Calculated properties

1. CsIrTe2 [P6_3/mmc, hexagonal]: SOGGA11 Debye temperature from elastic wave velocities 174.8 K
2. MgPd2Cu [P4/mmm, tetragonal]: DFT (PBEsol) (remark: without LO-TO splitting) highest optical phonon frequency at Γ 291 cm-1
3. CaAl2O4 [Fd-3m, cubic]: LDA (VWN) theoretical direct band gap 4.477 eV
4. Y6PdPtAg4 [I4/mmm, tetragonal]: HISS density of states within about 0.4 eV of the Fermi energy 0.550 states/eV per atom, E_mix (ref. Y3PdAg2 and Y3PtAg2, both P4/mmm) -3.469 meV per atom
5. Zr3RhAl3Ge2 [P-62m, hexagonal]: mBEEF theoretical E_gap 0.00 eV
6. ordered Ga0.5Al0.5P [R3m, rhombohedral]: DFT (PBEsol) lowest zone-center optical phonon frequency (negative if imaginary) 68.92 cm-1
7. Hf6PtAl2 [P-62m, hexagonal], biaxially strained by -3% in the (11-20) plane, cell otherwise fixed: r2SCAN meta-GGA (remark: without LO-TO splitting) highest optical phonon frequency at Γ 351 cm-1
8. 1T-HfS2 [P-3m1], +1.2% uniaxial strain along [1-100]: MS0 theoretical direct band gap 2.137 eV
9. Cd2Pb2SSe2Te [Amm2, orthorhombic]: HSE06 hybrid DFT average volume per atom 34.6 A^3/atom
10. Sc2Si4O11 [P-1, triclinic], same cell size and shape as Al2Si4O11: DFT-LDA theoretical E_gap 4.00 eV
11. Ta2CSi [Pmc21]: DFT (PBEsol) theoretical E_gap 0.00 eV
12. Ga4P2AsSb [P3m1, trigonal]: GFN1-xTB (tight binding) modulus of rigidity (Hill average) 27.67 GPa, VRH-averaged elastic modulus E 72.31 GPa, elastic modulus C11 99.79 GPa, elastic modulus C12 49.61 GPa, elastic modulus C13 32.56 GPa, elastic modulus C33 132.9 GPa